PBE+D3 run on Na3As-type Li3P finished: lowest q = 0 optical phonon frequency ν_opt (minus sign if imaginary) = 129.4 1/cm
LDA run on Ge2BiSb3Te8 (space group Cm), under 1.5 GPa finished: average volume per atom = 28.4 Å3/atom
GGA-PBE run on PdNiSi2 (space group Pmn21), -3% biaxial strain in the (100) plane, other dimensions held finished: density of states N(E) averaged over approximately E_F ± 0.2 eV = 0.234 states/eV per atom, total energy per atom referenced to zero strain = 28.71 meV per atom, ⟨σ_∥⟩ (tension positive) = -11.85 GPa
PET-OMat-S (machine-learned potential) run on MoW2O9 (space group P-3m1) finished: B_0 = 210 GPa